Simulation summary

Hf2Pd, (100) film, about 8 Å thick, with Hg for the outermost Pd; r2SCAN+D3(BJ); mean density of states in a window of roughly ±0.2 eV centred on E_F: 0.974 states/eV per atom